Computed values

Within r²SCAN, Sb substituting for Sn in HfSnS2Se2 (space group C2) (1 in 5) is found to have a net spin moment of the cell of 1 μB and a largest spin moment on one atom of 0.123 μB.
A Mn-for-Ti substitution in Sr2TiNbO6 (space group P4/mmm) (1 in 4) was studied in HSE06, where its net spin moment of the cell equals 3.439 μB and its largest spin moment on one atom equals 4.106 μB.